BaAsO2I (space group Ama2) | r2SCAN | high-frequency dielectric constant ε$_{∞}$ (r2SCAN): 4.26
YBiAl2Se6 (space group Pm) | r2SCAN | high-frequency dielectric constant ε$_{∞}$ (r2SCAN): 6.67
thallous fluoride-I | r2SCAN | high-frequency dielectric constant ε$_{∞}$ (r2SCAN): 4.09
PbHClF2 (space group P21/m) | r2SCAN | high-frequency dielectric constant ε$_{∞}$ (r2SCAN): 3.60
NaSbBr$_{2}$F$_{2}$ (space group Cmm2) | r2SCAN | high-frequency dielectric constant ε$_{∞}$ (r2SCAN): 3.26
rubidium dibromoiodate (space group Pnma) | r2SCAN | high-frequency dielectric constant ε$_{∞}$ (r2SCAN): 3.91
Na$_{3}$LiWO$_{5}$ (space group P$\bar{1}$) | r2SCAN | high-frequency dielectric constant ε$_{∞}$ (r2SCAN): 3.21
ordered Cd$_{0.75}$Zn$_{0.25}$Te (space group I$\bar{4}$2m) | r2SCAN | high-frequency dielectric constant ε$_{∞}$ (r2SCAN): 7.61
Sr3O(O2)2 (space group C2/m) | r2SCAN | high-frequency dielectric constant ε$_{∞}$ (r2SCAN): 3.24
Cu$_{4}$TiSe$_{4}$ (space group P$\bar{4}$3m) | r2SCAN | high-frequency dielectric constant ε$_{∞}$ (r2SCAN): 9.61
hafnium(IV) selenide (space group R$\bar{3}$m) | r2SCAN | high-frequency dielectric constant ε$_{∞}$ (r2SCAN): 8.78; vs lab value: HfSe2 (CdI2 type, P-3m1): electronic permittivity = 8.05 (in the basal plane, 298 K, infrared reflectance)
PbCN2 (space group C2/m) | r2SCAN | high-frequency dielectric constant ε$_{∞}$ (r2SCAN): 5.52